## Pd₃In (space group Pm3̄m), Nb(In) center, 1/8 substitution
DFT (r2SCAN) results
remark: doubtful
energy of substitution: -0.77 eV

## Zn₂IrPd₅ (space group Cmmm)
PET-MAD-S 1.6 (machine-learned potential) results
average volume per atom: 14.3 A^3/atom

## Pt₅InBi (space group P4/mmm), neutral v(In) center, 28 atoms/cell
WC results
density of states N(E) averaged over approximately EF ± 0.4 eV: 0.564 states/eV per atom

## SrAuSbSe3 (space group P21/m), (010) surface, 8.0 Å film
DFT (PBEsol) results
ionization potential (IP): 4.99 eV

## LaIrAl (space group P6̄2m), Ga(Al) center, 11.1% Ga-doped
DFT (r2SCAN) results
unit-cell edge length a: 7.122 angstrom
lattice parameter c: 4.283 angstrom
average nearest-neighbor distance at the 6-coordinate dopant site: 2.827 angstrom
relative change in volume per atom: 0.014 %

## MnRuCoGa (space group F-43m), neutral Co-on-Mn antisite, 32-atom cell, from the pure elements
PET-OMat-S (machine-learned potential) results
formation energy E_f: 0.88 eV

## Sc5GaN6 (space group C2/m)
DFT (r2SCAN) results
unit-cell edge length a: 5.479 angstrom
unit-cell edge length b: 9.483 angstrom
lattice parameter c: 5.476 angstrom

## Nb2Mn3Rh (space group P63/mmc), Cu substituting for Rh, 1 in 6
GAM results
density of states N(E) averaged over approximately EF ± 0.4 eV: 1.140 states/eV per atom

## Sr₄ZnIn₃(110) surface (space group P4/mmm), 13.9 Å thick film
r2SCAN+D4 results
calculated bandgap: 0.00 eV

## Zr₂PtGe₂ (space group P4/mbm), neutral v(Zr) center, 30-atom cell, chemical potentials of the pure elements
revTPSS results
remark: doubtful: it includes the strain energy of another functional's geometry
formation energy E_f: 2.51 eV

## Mn2Pd3 (space group I4/mmm), Pt substituting for Pd (next to 5 Mn and 9 Pd), 16.7% Pt
r2SCAN+rVV10 results
remark: not the ground state
total spin moment per cell: 18.54 μ_B
maximum spin magnetic moment on a single atom: 4.212 μ_B

## RbKCl₄ (space group P1̄)
HSEsol results
remark: doubtful: it includes the strain energy of another functional's geometry
ΔH_mix relative to KCl₂ (C2/m) and RbCl₂ (C2/m): 3.982 meV/atom

## La₆Pt₄CuAuIn₆ (space group P6̄2m)
DFT (PBEsol) results
average volume per atom: 23.3 A^3/atom

## CaLaAgTe3 (space group Cmcm)
DFT (r2SCAN) results
bulk modulus K: 37 GPa

## GdPdTl(101̄0) surface (space group P6̄2m), 13.3 Å thick film
hybrid DFT (HSE06) results
density of states N(E) averaged over approximately EF ± 0.2 eV: 0.497 states/eV per atom
electron spin polarization in an energy window around EF: -4.20 %
maximum spin magnetic moment on a single atom: 7.198 μ_B

## Mg7Pd2Ag (space group P3m1)
DFT (PBEsol) results
ΔEf: -0.28 eV per atom

## MgTi₃C (space group Pm3̄m), Pb(Mg) center, 1/7 substitution
DFT-LDA results
density of states N(E) averaged over approximately EF ± 0.4 eV: 0.656 states/eV per atom

## CaMgY2, (110) film, about 8 Å thick (on the ordered crystal's own axes), with Ba for the outermost Ca
hybrid DFT (HSE06) results
work function φ: 2.62 eV

## Pb3S2Se (space group C2/c), (010) surface, 19.0 Å film
r2SCAN+rVV10 results
calculated bandgap: 0.42 eV

## Al₄N₂PAs(112̄0) surface (space group P3m1), 7.0 Å thick film
DFT (r2SCAN) results
ionization potential (IP): 5.28 eV

## magnesium aluminium oxide spinel (space group Fd3̄m), Hg(Al) center, 1/16 substitution
DFT-LDA results
remark: doubtful: it includes the strain energy of another functional's geometry
energy of substitution: 9.73 eV

## Hg₂ZnSTe₂(100) surface (space group I4̄m2), 8.7 Å thick film
mBEEF results
remark: doubtful: it includes the strain energy of another functional's geometry
γ_surf: 0.16 J/m²

## CrSi2-type niobium digermanide(0001) surface, 9.0 Å thick film
r2SCAN+SOC results
density of states N(E) averaged over approximately EF ± 0.2 eV: 0.785 states/eV per atom

## KTlO (space group C2/m), (010) surface, 7.2 Å film
hybrid DFT (HSE06) results
calculated min. direct gap: 2.050 eV